{"formula": "C₆H₃F₅O₃Se", "sg": "P1̄, #2", "case": "P = 1 GPa", "xc": "PBEsol+D3", "V/N [Å³ per atom]": 10.2}
{"formula": "corundum-type Mg₄O₉Ta₂", "sg": "P3̄c1, #165", "xc": "HSEsol", "calculated minimum vertical band gap [eV]": 5.835}
{"formula": "Hf₂MgNi₉", "sg": "P4/mmm, #123", "case": "(001)-plane biaxial strain: +0.8%", "xc": "PET-OMat-S (machine-learned potential)", "V/N [Å³ per atom]": 12.6}
{"formula": "Li₅PSe", "sg": "P4/mmm, #123", "xc": "MS2", "electron effective mass m* [mₑ]": 0.46}